First-principles data

At the RPBE//rev-vdW-DF2 level, SiH$_{2}$(CH$_{3}$)$_{2}$* → SiH(CH$_{3}$)$_{2}$* + H* on Co(0001) (remark: it probably has a faster way to split; no saddle was found on the path; further bonds break past the saddle; the reactant is unbound in this method, so this means little; the top lies below the separated reactants or products) shows an activation energy along the proposed path, from the adsorbed reactant of -0.01 eV.